Calculated properties

Calculations on NbMo4As4 (I4/m) with r2SCAN+rVV10 yield a cell volume per atom of 17.1 Å³/atom. With optB86b-vdW, we obtain for orthorhombic germanium monosulfide (Pnma, No. 62) a magnetic moment per atom of 0.00 μ_B/atom.